## tetragonal FeIr₇ [I4/mmm, No. 139], cobalt-for-iron substitution (Co_Fe), 1/4 substitution
PBEsol+DMFT results
largest lasting magnetic moment of any d shell in the paramagnetic regime: 1.405 Bohr magnetons
maximum instantaneous local moment of a d shell: 2.274 Bohr magnetons

## monoclinic PbSnS₂ [P2₁/c, No. 14], free-standing 2D crystal, 1 ML
HISS results
theoretical Eg^dir: 2.592 eV

## orthorhombic Zr₃N₂ [Immm, No. 71]
r²SCAN results
E_form: -1.61 eV per atom

## tetragonal Sr₂SbBr [I4₁/amd, No. 141], (001) surface, 10.0 Å thick
r²SCAN results
E_vac − E_VBM: 3.93 eV